DFT results

When Zr2Ni2Cu [Immm, #71] is calculated with r2SCAN, the absorptive part of the interband relative permittivity at 3 eV is 15 and the absorptive part of the interband relative permittivity at 5 eV is 8.8.

We ran r2SCAN+rVV10 on ordered Ta0.5Nb0.5Se2 [P-6m2, #187] and found that its magnetization M is 0.00 μ_B/atom.

We ran r2SCAN on CsSrVO4 [P2_1/m, #11] and found that its mean atomic volume is 20.0 Å³/atom.

We ran r2SCAN shifted to the HSE06 gap on AgZnF5 [P-1, #2] and found that its refractive index at 589 nm in a direction 38° from the b axis is 1.65, its index of refraction at 589 nm along a principal axis tilted 46° from a is 2.11 and its index of refraction at 589 nm along a principal axis tilted 44° from a is 2.48.